DFT results

Within r²SCAN, ordered Ba<sub>0.75</sub>Ca<sub>0.25</sub>(1 1 0) (#123) (10.1 Å thick film) is found to have a work function of 2.44 eV. Within HSEsol, Cr<sub>V</sub> in AlB2-type vanadium diboride (1 of 8 replaced) is found to have a density of states within about 0.4 eV of the Fermi level of 0.263 states/eV per atom. A neutral C interstitial in SnGe14C (P3m1) (48-atom cell) was studied in r²SCAN, where its density of states within about 0.4 eV of the Fermi level equals 0.082 states/eV per atom. A (10-11)-oriented film of Ag<sub>2</sub>Pd<sub>7</sub> (~11 Å thick ({311} of the parent cubic lattice), outermost Ag replaced by Cd) was studied in GGA-PBEsol, where its work function equals 4.76 eV.